Calculated properties

Compound	Symmetry	System	Theory	Ionization potential [eV]
monoclinic In4AlSb5(010)	Cm	6.9-Å-thick slab	DFT (PBEsol)	4.68